Simulation summary

Within AFQMC on cohesion (with the RPA's size correction), orthorhombic BeSiN<sub>2</sub> is found to have a cohesive energy by AFQMC of 5.92 eV per atom and a share of the cohesive energy that comes from correlation of 33 %.
Within AFQMC on cohesion (with the RPA's size correction), chalcopyrite CuAlSe2 in I-42d is found to have a cohesive energy by AFQMC of 3.92 eV per atom and a share of the cohesive energy that comes from correlation of 41 %.
Within AFQMC on cohesion (with the RPA's size correction), SrSnSe2 in P4/mmm is found to have a cohesive energy by AFQMC of 3.98 eV per atom and a share of the cohesive energy that comes from correlation of 41 %.
wurtzite BeO was studied in AFQMC on cohesion (with the RPA's size correction), where its cohesive energy by AFQMC equals 6.19 eV per atom and its share of the cohesive energy that comes from correlation equals 24 %. In the lab, it shows a cohesive energy of 269 kcal/mol, or 5.83 eV per atom (298 K).